According to HSE06 with r2SCAN's spin-orbit shift, a lead(II) oxide/hafnium trisulfide heterobilayer has a calculated energy gap of the bottom layer of 1.94 eV and a calculated energy gap of the top layer of 3.56 eV.

According to r2SCAN+rVV10 with HSE06 band edges, F-43m AlP(110) on R3c ZnSnO3(11-20) has a valence band step from the substrate to the film of 1.64 eV and a conduction band step from the substrate to the film of 0.756 eV.